DFT results

HSE06 gives Cs₂I₆Pd (#139) a calculated smallest direct gap of 1.523 eV.